Calculated properties

At the r²SCAN level, Lu incorporated on the Ru sublattice in B2 RuAl (#221) (substitution level 1/16) shows a substitution energy of 1.01 eV.

According to HSE06, Sb incorporated on the Cd sublattice (next to 1 Se and 3 Te) in ordered Cd0.75Zn0.25Se0.25Te0.75 (#25) (substitution level 1/12) (remark: doubtful) has a computed widest gap near the Fermi level of 0.607 eV.